Calculated properties

compound & space group & theory & bulk modulus [GPa] \\
\hline
In3Cu2NiZr2Sc & #38 & DFT (r2SCAN) & 116 \\
B2 AuMg & - & DFT (r2SCAN) & 92 \\
Pd4GeSi3 & Pm & DFT (r2SCAN) & 155 \\
Ga11O15N & #1 & DFT (r2SCAN) & 198 \\